compound, symmetry, theory, remark, formation energy referenced to the Pmmm phases of Au3Ag3In2 and Au3Bi3In2 [meV per atom]
Au3AgBi2In2, Pmmm, HSE06 hybrid DFT, doubtful: the cell and its end members may not have kept one structure, 39.65